DFT results

At the HSE06 level, neutral Vac(Hf) (site 1 of 3) in trigonal Hf3VC2As2 (P3m1, trigonal) (32-atom cell, from the pure elements) (remark: doubtful: it includes the strain energy of another functional's geometry) shows a ΔE_f of 5.5 eV.
At the r2SCAN+D3(BJ)-ATM level, a neutral Al-on-Sb antisite (next to 4 Ga) in Ga3AlAs2Sb2 (Pm) (32-atom cell, from the pure elements) shows a ΔE_f of 1.7 eV.
According to PET-OMAD-S (machine-learned potential), a neutral B interstitial in ScHf2Al9 (P4/mmm) (24-atom cell, from the pure elements) has a ΔE_f of 1.3 eV.
At the LDA level, neutral B(i) in tetragonal BaRuRhP2 (I-4m2, tetragonal) (25-atom cell, from the pure elements) (remark: doubtful: it includes the strain energy of another functional's geometry) shows a ΔE_f of 0.9 eV.
According to LDA, neutral V(Fe) in cubic FeAl2 (Fd-3m, cubic) (24-atom cell, Al-rich) (remark: doubtful: it includes the strain energy of another functional's geometry) has a ΔE_f of 0.7 eV.
At the PBEsol level, neutral Ag(Pd) in rhombohedral Ca2Pd3Ag (R-3m, rhombohedral) (24-atom cell, from the pure elements) shows a ΔE_f of 0.5 eV.
According to r2SCAN, neutral V(Nb) in rhombohedral Ti3Nb2Al2C3 (R-3m, rhombohedral) (40-atom cell, from the pure elements) has a ΔE_f of 4.8 eV.
According to LDA, a neutral Mg-on-In antisite in Mg3In (P63/mmc) (24-atom cell, In-rich) (remark: doubtful: it includes the strain energy of another functional's geometry) has a ΔE_f of 0.5 eV.
According to HSE06, neutral V(Fe) in monoclinic Zr2FeSi2 (C2/m, monoclinic) (30-atom cell, from the pure elements) (remark: doubtful: it includes the strain energy of another functional's geometry) has a ΔE_f of 0.7 eV.
At the PBEsol level, neutral As(In) (site 1 of 5) in triclinic In5AlAs4Sb2 (P1, triclinic) (24-atom cell, from the pure elements) shows a ΔE_f of 1.5 eV.
According to r2SCAN+SOC, a neutral Pd vacancy in Sc5Pd2As (Fmmm) (32-atom cell, from the pure elements) (remark: doubtful: it includes the strain energy of another functional's geometry) has a ΔE_f of 2.6 eV.
At the PET-OMat-S (machine-learned potential) level, neutral Ti(Si) (next to 4 Si, 2 Ta and 2 Ti) in orthorhombic ordered Zr0.5Ti0.5TaSi4 (Amm2, orthorhombic) (36-atom cell, from the pure elements) shows a ΔE_f of 0.5 eV.